Calculated properties

## monoclinic ZnBeSi₂N₄ (#7), (100) slab, another termination
r2SCAN results
surface energy: 2.34 J/m²

## Ni2GeRe2TeO14 (P-31c)
r2SCAN+U+rVV10 results
net moment: 0.00 μB per atom

## tetragonal Ta₂NbW₆Os (#123), (105) slab
r2SCAN results
work function: 4.73 eV

## Sn2WO5 (P21/c), F on O's site
the study of a defect in HSE06 (with r2SCAN+rVV10's lattice and size correction) results
defect's deepest level by HSE06, from the nearer band edge: 0.77 eV
dopant donor level below the conduction-band bottom, by HSE06: 0.77 eV